First-principles data

crystal & case & theory & remark & smallest bonded O–Zr distance [Å] & longest O-Zr bond distance [Å] & O–Ti bond length to the adsorbate [Å] \\
\hline
(-111)-oriented monoclinic ZrO2 after surface hydroxylation (4.5 × 10¹⁴ OH/cm² in bridging sites) & surface O atom (bonded to 3 Zr, and to Ti of the adsorbate; 0.9 Å below the adsorbate-free surface's top heavy atom) beside intact adsorbed Ti(NMe2)4, adsorbate coverage of 0.75 per nm² & r2SCAN+rVV10 & a bond of the surface opens & 2.14 & 2.36 & 2.42 \\